## the reaction MoOCl4(g) → Mo(s) + 2 Cl2(g) + 1/2 O2(g)
ωB97M-V with measured sublimation enthalpies results
remark: this method missed its lab check
reaction enthalpy at 298 K: 5.08 eV

## Mo(HBr)(NH2)Br2* dissociation to Mo(NH2)Br2* + HBr* on β-Mo2N(001) (Mo/N termination)
harmonic transition-state theory on r2SCAN+rVV10//rev-vdW-DF2 results
remark: the same calculation in rev-vdW-DF2 missed its lab check on barriers
log10 of the forward rate constant in s⁻¹ (200 °C): 8.4
log10 of the forward rate constant in s⁻¹ (300 °C): 9.2
log10 of the forward rate constant in s⁻¹ (400 °C): 9.8
log10 of the backward rate constant in s⁻¹ (300 °C, per site at unit coverages): 7.2

## In-Ga-Zn oxide (amorphous, 1:3:6 metal atomic ratio), O atom (neighbours Ga at 1.86 Å (which has 4 O), Ga at 1.86 Å (4 O), Zn at 2.06 Å (4 O); 2.3 Å from the defect) at an O vacancy (charge +2; the missing O was bonded to 1 In, 1 Ga and 1 Zn; nearest metals Ga at 2.3 Å, Zn at 2.4 Å, In at 2.5 Å, Ga at 2.7 Å and Zn at 3.2 Å)
HSE06 ΔSCF on r2SCAN geometries results
remark: not checked against measurements; a learned potential made the glass; without the cell's charged background, about 0.2 eV higher per unit of positive charge
core-level O 1s binding-energy shift (relative to its element's mean in the defect-free film): 0.17 eV

## AsH3 adsorbed on AlN(0001), with NH2 on three in four of the top Al atoms and NH3 on the rest, coverage 1.00 per nm², intact
RPBE-D3//r2SCAN+rVV10 results
remark: not checked against measurements; the slab has an unscreened polarization field
adsorption energy (negative if bound): -0.24 eV